DFT results

Calculations on Sr2TiHfO6 (P4mm) with DFT-PBEsol (remark: doubtful: it includes the strain energy of another functional's geometry) yield a formation energy of -3.29 eV/atom.

With DFT-PBE, we obtain for TiAgAl (P3m1) a formation energy of -0.06 eV/atom.

Calculations on Ti2MoCo (P4/mmm) with DFT-PBEsol yield a formation energy of -0.26 eV/atom.

With DFT-PBE, we obtain for YSc3Al2N6 (Pmm2) a formation energy of -1.49 eV/atom.

Measurements on Cs2WCl6 (Fm-3m) find a formation enthalpy of -1446 kJ/mol (298 K, combustion calorimetry). Calculations on vacancy-ordered double perovskite Cs2WCl6 (Fm-3m) with DFT-PBE yield a formation energy of -1.40 eV/atom.

With DFT-PBEsol, we obtain for ordered Sn0.25Ge0.375Si0.375 (P3m1) a formation energy of 0.10 eV/atom.

As measured, Bi2O3 (P21/c) has a formation enthalpy of -577 kJ/mol (298 K). Calculations on Bi2O3 (R-3c) with DFT-PBE yield a formation energy of -1.19 eV/atom.

In experiments on SiO2 (α-quartz, P3121), the formation enthalpy is -217.5 kcal/mol (rotating-bomb calorimetry). Calculations on SiO2 (I4_1/amd) with RPBE (remark: doubtful: it includes the strain energy of another functional's geometry) yield a formation energy of -2.36 eV/atom.

Calculations on ZrSi4C5 (R3m) with SevenNet-l3i5+D3(BJ) (machine-learned potential) yield a formation energy of -0.13 eV/atom.

With DFT-PBEsol, we obtain for BaSrRu2O6 (Pmma) (Pmma ordering, 67% unlike pairs) a formation energy of -1.85 eV/atom.

Calculations on Sr4MnOsO8 (Cmmm) with PBE+U yield a formation energy of -2.63 eV/atom.

With DFT (LDA), we obtain for Ti4S5TeSe2 (Cm) (remark: doubtful: it includes the strain energy of another functional's geometry) a formation energy of -1.23 eV/atom.

With MACE-MPA-0 (machine-learned potential), we obtain for Mn2AuPdNi4 (Pmmm) a formation energy of -0.08 eV/atom.

With MACE-MPA-0 (machine-learned potential), we obtain for BaGa5 (P6/mmm) a formation energy of -0.30 eV/atom.

With DFT-r2SCAN, we obtain for Cd4CF4 (I4/mmm) a formation energy of -1.40 eV/atom.

With DFT-PBEsol, we obtain for Ag6CTe (P-6m2) (remark: doubtful: it includes the strain energy of another functional's geometry) a formation energy of 0.73 eV/atom.